{"formula": "C₈H₁₂N₂O₆", "sg": "P2₁/c, monoclinic", "xc": "HSE06 hybrid DFT", "theoretical E_g^dir [eV]": 5.13, "theoretical energy gap including spin-orbit interaction [eV]": 5.13}